Task: estimate the HSE06-D3(BJ)//r2SCAN+rVV10 with a CCSD(T) cluster correction result for the reaction O-H* + SnCl4 → O-SnCl3* + HCl (first ligand exchange) on α-cristobalite SiO2(101) surface with 4.9 single silanol groups/nm² (1.63 nm² surface cell) (remark: not checked against measurements).
Answer: E(pre-reaction complex) − E(surface) − E(gas-phase reactant) -0.65 eV, net energy change from isolated reactants to isolated products 0.09 eV, reaction energy from isolated reactants to adsorbed products (before desorption) -0.19 eV and gaseous product desorption energy 0.28 eV